{"formula": "NbPdTe₅", "sg": "Pnma", "xc": "r²SCAN+rVV10", "mean Bader basin volume (Pd) [Å³]": 18.3, "mean Bader basin volume (Nb) [Å³]": 14.7, "mean Bader basin volume (Te) [Å³]": 32.0}
{"formula": "La6BiP2Se3", "sg": "C2/m", "xc": "r²SCAN+rVV10", "mean Bader basin volume (La) [Å³]": 23.4, "mean Bader basin volume (Bi) [Å³]": 41.6, "mean Bader basin volume (P) [Å³]": 33.2, "mean Bader basin volume (Se) [Å³]": 34.4}
{"formula": "GdO₂Y", "sg": "R3̄m", "xc": "r²SCAN", "mean Bader basin volume (Gd) [Å³]": 28.2, "mean Bader basin volume (Y) [Å³]": 13.1, "mean Bader basin volume (O) [Å³]": 15.8}
{"formula": "FeMn₃O₂₄P₆", "sg": "R3", "xc": "r²SCAN+U", "mean Bader basin volume (Mn) [Å³]": 6.5, "mean Bader basin volume (Fe) [Å³]": 6.7, "mean Bader basin volume (P) [Å³]": 2.8, "mean Bader basin volume (O) [Å³]": 14.7}
{"formula": "Bi6AsO12", "sg": "R-3", "xc": "r²SCAN", "mean Bader basin volume (Bi) [Å³]": 18.0, "mean Bader basin volume (As) [Å³]": 6.3, "mean Bader basin volume (O) [Å³]": 13.7}
{"formula": "Al₈CaLa₃", "sg": "R3m", "xc": "r²SCAN", "mean Bader basin volume (Ca) [Å³]": 14.5, "mean Bader basin volume (La) [Å³]": 23.8, "mean Bader basin volume (Al) [Å³]": 22.4}
{"formula": "AuS₃SnY", "sg": "Pnma", "xc": "r²SCAN", "mean Bader basin volume (Y) [Å³]": 14.6, "mean Bader basin volume (Au) [Å³]": 26.0, "mean Bader basin volume (Sn) [Å³]": 22.1, "mean Bader basin volume (S) [Å³]": 28.1}
{"formula": "AgAs₂Nd", "sg": "P4/nmm", "xc": "r²SCAN", "mean Bader basin volume (Nd) [Å³]": 19.5, "mean Bader basin volume (Ag) [Å³]": 18.0, "mean Bader basin volume (As) [Å³]": 24.7}